DFT-r2SCAN run on GaAl₃P₃Sb in Cm, #8, -2% axial strain in the [010] direction (remark: without LO-TO splitting) finished: top zone-centre optical mode = 426 1/cm
DFT (LDA) run on TiNiSi₄ in R-3m, #166, -0.75% axial strain in the [11-20] direction finished: volume per atom = 14 Å^3/atom
DFT-r2SCAN run on In₂Al₂P₃As in R3m, #160, -1% axial strain in the [0001] direction finished: volume per atom = 23 Å^3/atom
DFT-PBEsol run on ZrNbMo in I4mm, #107 finished: lowest zone-centre optic mode frequency (negative when imaginary) = 136.4 1/cm